Calculated properties

* LiHfAl6 in P4/mmm: r2SCAN meta-GGA shear modulus 63 GPa, Young's modulus 153 GPa
* HfReMn in Amm2: r2SCAN meta-GGA shear modulus 89 GPa, Young's modulus 228 GPa
* Mg2Mn(PO4)2 in P21/c: r2SCAN+U shear modulus 39 GPa, Young's modulus 99 GPa
* rhombohedral SbAsTeSe2 in R3m, rhombohedral: r2SCAN+D4 shear modulus 22 GPa, Young's modulus 54 GPa
* monoclinic Ca2Pd9As3 in C2/c, monoclinic: r2SCAN meta-GGA shear modulus 22 GPa, Young's modulus 62 GPa
* tetragonal CePd5Al2 in I4/mmm, tetragonal: r2SCAN meta-GGA shear modulus 52 GPa, Young's modulus 138 GPa
* hexagonal YbRe3O12 in P63/m, hexagonal: r2SCAN meta-GGA shear modulus 9 GPa, Young's modulus 25 GPa
* HfTi3N2 in Amm2: r2SCAN meta-GGA shear modulus 112 GPa, Young's modulus 285 GPa
* tetragonal Sc2Tc in I4/mmm, tetragonal: r2SCAN meta-GGA shear modulus 13 GPa, Young's modulus 38 GPa
* Pd2MnAl in I4/mmm: DFT (PBEsol) shear modulus 33 GPa, Young's modulus 93 GPa
* monoclinic Fe3PdAs8 in P2/m, monoclinic: r2SCAN meta-GGA shear modulus 88 GPa, Young's modulus 210 GPa
* cubic InAl3Sb4 in P-43m, cubic: r2SCAN+rVV10 shear modulus 29 GPa, Young's modulus 74 GPa